Calculated properties

At the rev-vdW-DF2//r2SCAN+rVV10 level, the reaction O-Zr(C5H5)(NMe2)2* → O-ZrH(C5H5)(NMe2)* + MeN=CH2 (β-hydride elimination; following O-H* + ZrCp(NMe2)3 → O-Zr(C5H5)(NMe2)2* + HNMe2; the grafted Zr is bonded to one O of the surface) on SiO$_2$(101) surface (α-cristobalite) bearing 4.9 OH/nm² as single silanols (1.63 nm² surface cell) (remark: not checked against measurements) shows an activation barrier of 1.90 eV, a reverse barrier (from the adsorbed products) of 0.29 eV and an overall barrier (largest rise from any state to a later one, desorption included) of 2.29 eV.